rhombohedral Mg<sub>4</sub>GeTe<sub>5</sub> (R-3m, no. 166) / r2SCAN+rVV10 / mean atomic volume: 26 A^3/atom
trigonal CdAlAsSe (P3m1, no. 156) / r2SCAN / mean atomic volume: 25 A^3/atom
cubic ordered Sr<sub>0.5</sub>Ca<sub>0.5</sub>NiH<sub>3</sub> (Fm-3m, no. 225) / r2SCAN / E<sub>form</sub>: -0.5 eV per atom
tetragonal Ba<sub>3</sub>Sc<sub>2</sub>F<sub>12</sub> (P4/mbm, no. 127) / r2SCAN / bulk modulus B<sub>0</sub>: 67 GPa